Tl$_{2}$Ba$_{2}$CuO$_{6}$ (I4/mmm, no. 139) (-1.5% isotropic strain within the (100) plane) was studied in DFT (LDA), where its energy relative to the unstrained cell equals 3.756 meV/atom and its mean in-plane stress, positive in tension equals -2.700 GPa. AuLiSe (P4/mmm, no. 123) was studied in WC, where its density of states within about 0.2 eV of the Fermi level equals 0.309 states/eV per atom and its mean Fermi velocity equals 6.470 10⁵ m/s. Within DFT (LDA), Li$_{2}$SeO$_{3}$ (Cc, no. 9) is found to have a static permittivity of 7.7. Within PET-OMAD-S (machine-learned potential), Pb$_{3}$SnSeTe$_{3}$ (P4/mmm, no. 123) ([110] axis strained uniaxially by -1%) is found to have an energy relative to the unstrained cell of 1.157 meV/atom and a uniaxial stress, positive in tension of -1.199 GPa. Within PET-MAD-S 1.6 (machine-learned potential), MgCuSe$_{2}$ (P3m1, no. 156) is found to have a lowest optical phonon at the zone centre (negative if imaginary) of 56.94 cm⁻¹. Within DFT-PBEsol, MgGaAlO$_{4}$ (Imma, no. 74) (-1.5% isotropic strain within the (001) plane) is found to have an energy relative to the unstrained cell of 3.451 meV/atom and a mean in-plane stress, positive in tension of -3.554 GPa. Within SevenNet-0+D3(BJ) (machine-learned potential), BiScO3 (Pmm2) is found to have an energy of formation of -2.35 eV per atom. TiWAl$_{2}$Co$_{2}$ (C222$_{1}$, no. 20) was studied in PET-OMat-S (machine-learned potential), where its shear modulus (Hill average) equals 99.30 GPa, its Young's modulus (Hill average) equals 249.7 GPa, its highest zone-centre vibration of the computed cell equals 522.0 cm⁻¹ and its energy relative to the Imm2 order equals 4.118 meV/atom.